Calculated properties

Cu on Ti's site in Ti5Si3 (space group P63/mcm) (the lowest of the inequivalent sites) was studied in PBEsol on r²SCAN geometries (remark: not checked against measurements), where its heat of solution of copper (references: bulk Cu and bulk Ti) equals 1.67 eV.